Simulation summary

tetragonal VRh<sub>4</sub>CuGa<sub>2</sub> (space group P4/mmm, #123) by r2SCAN → log moment slope with log volume 1.60, hydrostatic bulk modulus 219 GPa